Computed values

formula; space group; system; functional; electron affinity [eV]
(11-20) Cd3S2Se surface; P3m1, trigonal; 6.4 Å slab; DFT (PBE); 4.17